First-principles data

Formula & Symmetry & Theory & Remark & Result \\
\hline
Na3Li3TePo2 & Imm2 & DFT-r2SCAN & - & static εr 8.6 \\
Ba4N2FBr & R-3m & PET-MAD-S 1.6 (machine-learned potential) & without LO-TO splitting & maximum zone-center phonon frequency (no LO-TO splitting) 399 cm⁻¹ \\
TaNbW2C3 & R3m & DFT-r2SCAN & - & phonon-limited in-plane resistivity ρab at 300 K 45.44 μΩ cm; phonon contribution to the c-axis resistivity at 300 K 74.67 μΩ cm; EPC constant λ 0.944; electronic MFP λe (T = 300 K) 2.389 nm \\
Sc10CuAu & I4/mmm & DFT-HSE06 & - & net spin moment 0.66 Bohr magnetons per atom \\